## CH₅PO₃N₂ in #2
r2SCAN+rVV10 results
m_h at 12° to [100]: 1.4 m_e
m_h* (11° from c*): 8.1 m_e
hole effective mass m_h* at 10° from the b* axis: 25 m_e

## CsBi₂CuS₄ in #36
r2SCAN+rVV10 results
hole eff. mass (c direction): 0.96 m_e
hole effective mass along a: 1.6 m_e
b-axis hole effective mass: 7.4 m_e

## Ra₂AlCmO₅ in #11
DFT (r2SCAN) results
b-axis hole effective mass: 3.7 m_e
effective mass of holes in a direction inclined at 10° to [101̄]: 26 m_e

## Na₃VSiO₄(BO₃) in #11
r2SCAN+U results
b-axis hole effective mass: 6.8 m_e

## SrCaCoF₇ in #62
r2SCAN+U results
b-axis hole effective mass: 11 m_e
hole eff. mass (c direction): 42 m_e

## K4Ni(N3)6·2H2O in P-1
DFT (r2SCAN) results
m_h at 9° to [100]: 9.6 m_e
hole effective mass m_h* at 13° from the b* axis: 21 m_e

## Mn(SO₄)Cl in #15
r2SCAN+U results
effective mass of holes in a direction inclined at 11° to [101]: 3.3 m_e
b-axis hole effective mass: 7.2 m_e
effective mass of holes in a direction inclined at 10° to [101̄]: 7.4 m_e

## K2LiP in Cmcm
r2SCAN+rVV10 results
hole effective mass along a: 2.5 m_e
hole eff. mass (c direction): 3.6 m_e
b-axis hole effective mass: 7.9 m_e

## Bi₂S₃ in #166
r2SCAN+rVV10 results
hole effective mass in the ab plane: 0.62 m_e
hole eff. mass (c direction): 1.4 m_e

## LaInS₂ in #160
r2SCAN+rVV10 results
hole effective mass in the ab plane: 0.60 m_e
hole eff. mass (c direction): 0.30 m_e

## NaBaBSe₃ in #12
r2SCAN+rVV10 results
b-axis hole effective mass: 0.45 m_e
m_h at 3° to [100]: 0.68 m_e
m_h* (3° from c*): 19 m_e

## Li2SrPH in Cmcm
DFT (r2SCAN) results
hole effective mass along a: 0.36 m_e
hole eff. mass (c direction): 0.58 m_e
b-axis hole effective mass: 2.1 m_e

## ZnV₂Cl₆ in #12
r2SCAN+U+rVV10 results
b-axis hole effective mass: 7.5 m_e
hole effective mass at 5° from the normal to the bc plane: 13 m_e
m_h at 5° to [001]: 36 m_e

## NaDyIn₂Cl₆ in #146
r2SCAN+rVV10 results
hole effective mass in the ab plane: 3.5 m_e
hole eff. mass (c direction): 1.5 m_e

## C₁₀H₁₃BrN₂O₄ in #4
r2SCAN+rVV10 results
b-axis hole effective mass: 2.6 m_e
hole effective mass along a: 9.7 m_e

## LiAc₂TcO₆ in #14
DFT (r2SCAN) results
m_h at 13° to [001]: 5.0 m_e
b-axis hole effective mass: 8.2 m_e
hole effective mass at 13° from the normal to the bc plane: 14 m_e

## Ba3CaU2O9 in P-3m1
r2SCAN+U results
hole eff. mass (c direction): 47 m_e

## Li₂NiW₂O₈ in #2
r2SCAN+U results
effective mass of holes in the [111] direction: 1.2 m_e
effective mass of holes in a direction inclined at 18° to [11̄1̄]: 4.7 m_e
effective mass of holes in a direction inclined at 16° to [011̄]: 12 m_e

## Bi₆ZnO₇(PO₄)₂ in #5
DFT (r2SCAN) results
hole effective mass along a: 4.6 m_e
b-axis hole effective mass: 5.9 m_e

## TbZn₃As₃ in #194
DFT (r2SCAN) results
hole effective mass in the ab plane: 0.31 m_e
hole eff. mass (c direction): 0.70 m_e

## KAgSe in #194
r2SCAN+rVV10 results
hole effective mass in the ab plane: 0.28 m_e
hole eff. mass (c direction): 4.6 m_e

## C14H8CuN4S2 in C2/c
r2SCAN+rVV10 results
hole effective mass at 9° from the normal to the bc plane: 6.6 m_e
b-axis hole effective mass: 22 m_e
m_h at 9° to [001]: 25 m_e

## InGaSeS₂ in #36
r2SCAN+rVV10 results
b-axis hole effective mass: 0.63 m_e
hole effective mass along a: 1.4 m_e
hole eff. mass (c direction): 1.5 m_e

## Bi₂ZnO₆ in #162
DFT (r2SCAN) results
hole effective mass in the ab plane: 12 m_e
hole eff. mass (c direction): 1.6 m_e

## perovskite YGaO₃
DFT (r2SCAN) results
b-axis hole effective mass: 2.4 m_e
hole effective mass along a: 4.3 m_e
hole eff. mass (c direction): 7.4 m_e

## K2HgSnI4 in C2/m
r2SCAN+rVV10 results
effective mass of holes in a direction inclined at 8° to [101]: 0.61 m_e
b-axis hole effective mass: 0.84 m_e
effective mass of holes in a direction inclined at 16° to [101̄]: 2.2 m_e

## BaCeS₃ in #62
r2SCAN+rVV10 results
hole eff. mass (c direction): 2.6 m_e
b-axis hole effective mass: 2.8 m_e
hole effective mass along a: 2.8 m_e

## LaCoN₃ in #12
DFT (r2SCAN) results
hole effective mass along a: 1.2 m_e
b-axis hole effective mass: 13 m_e
hole effective mass perpendicular to the ab plane: 23 m_e

## NiH₂P₂O₆·6H₂O in #14
r2SCAN+U+rVV10 results
b-axis hole effective mass: 8.7 m_e

## LiAcZr₂N₄ in #63
DFT (r2SCAN) results
hole eff. mass (c direction): 0.51 m_e
hole effective mass along a: 1.9 m_e
b-axis hole effective mass: 6.0 m_e

## ordered Rb₀.₂K₀.₈Br in #139
r2SCAN+rVV10 results
hole effective mass in the ab plane: 3.2 m_e
hole eff. mass (c direction): 4.9 m_e

## Ga(NH3)F3 in Aem2
r2SCAN+rVV10 results
b-axis hole effective mass: 6.1 m_e
hole effective mass along a: 7.6 m_e
hole eff. mass (c direction): 9.4 m_e